crystal, case, theory, remark, C 2p content of the strongly stretched anion's excess-electron orbital [%], F 2p content of the strongly stretched anion's excess-electron orbital [%], share of the extra electron's orbital in the much stretched anion that lies outside the free atoms' occupied shells [%], root-mean-square radius of the extra electron's orbital in the much stretched anion [Å]
gaseous c-C4H2F6, "name: 1,1,2,2,3,3-hexafluorocyclobutane", ωB97M-V//ωB97X-D3(BJ), the ion is at best metastable, 48, 38, 6, 1.6